Simulation summary

C17H16F2O2 (space group P-1, #2) by r2SCAN+rVV10 => average volume per atom 9.3 Å³/atom
ScHS (space group P-6m2, #187) by DFT (r2SCAN) => average volume per atom 12.5 Å³/atom
Rb2NbTe2S (space group P-1, #2) by r2SCAN+rVV10 => average volume per atom 38.6 Å³/atom
K2SrGeO4 (space group I-4, #82) by DFT (r2SCAN) => average volume per atom 18.5 Å³/atom
CuNpO4 (copper neptunium oxide) (space group P21/c, #14) by DFT (r2SCAN) => average volume per atom 12.9 Å³/atom
Sr-Mn-Pt-Sn compound Sr2MnPt3Sn4 (space group P-4m2, #115) by DFT (r2SCAN) => average volume per atom 23.4 Å³/atom
Hf-Zr-In compound Hf3Zr2In3 (space group Pmmm, #47) by DFT (r2SCAN) => average volume per atom 21.8 Å³/atom
CsNa2Ge17 (space group Fd-3m) by DFT (r2SCAN) => average volume per atom 23.6 Å³/atom